First-principles data

DFT-HSE06 run on Ti5ZrN6 [P4/mmm] finished: near-Fermi-level density of states (DOS, window half-width ≈ 0.4 eV) = 0.320 states/eV per atom